Task: estimate the hybrid DFT (HSE06) result for a Si vacancy near the interface of SiO2 on the polar faces of 4H-SiC (3.2 Å into the 4H-SiC from interface 1, the Si face, (0001), of 4H-SiC against SiO2) (remark: one site in one model; the defect moves or rebonds away from this site; this method missed its lab check).
Answer: (+2/+1) charge transition level above the VBM of 4H-SiC 1.16 eV and (+1/-1) charge transition level above the VBM of 4H-SiC 1.87 eV